Q: What does HISS give for the (100) surface of In3Ga2As2Sb3 (I-4m2) (4.4 Å film)?
A: The calculated band gap is 1.17 eV.

Q: What does HSE06 give for a mercury-on-indium substitution (HgIn) in LaPd6In (P4/mmm) (1/4 substitution) (remark: doubtful: it includes the strain energy of another functional's geometry)?
A: The substitutional energy is 1.54 eV.

Q: What does MGGAC give for an osmium-on-iron substitution (OsFe) in BaFe4Sb12 (Im-3) (1/8 substitution)?
A: The density of states within about 0.4 eV of the Fermi energy is 0.292 states/eV per atom, the DOS spin polarization near E_F is -77.43 %, the net magnetic moment of the simulation cell (spin only) is 3.957 Bohr magnetons and the max. atomic spin moment m_s is 1.163 Bohr magnetons.

Q: What does BEEF-vdW give for the (101) surface of MoNi4 (I4/m) (8.9 Å film) (remark: doubtful: it includes the strain energy of another functional's geometry)?
A: The surface energy σ is 2.67 J/m2.